DFT results

r2SCAN run on Co4GePt (space group P-6m2, No. 187), on the lattice of Co4GeSi finished: net moment = 1.05 μB per atom